{"compound": "Sr2AgAuO4", "space_group": "C2/m, No. 12", "method": "HSE06", "calculated band-gap energy [eV]": 1.86}
{"compound": "ordered AgZn0.5Cd0.5", "space_group": "I-4m2, No. 119", "method": "LDA", "density of states N(E) averaged over approximately EF ± 0.2 eV [states/eV per atom]": 0.241, "Fermi-surface average of vF [10⁵ m/s]": 12.67}
{"compound": "CuTi2As3", "space_group": "P-4m2, No. 115", "method": "WC", "ΔHf [eV per atom]": -0.60}
{"compound": "LiSr2CuO4", "space_group": "P4/mmm, No. 123", "method": "optB86b-vdW", "softest optical mode frequency at q = 0 (negative if unstable) [cm-1]": 114.4}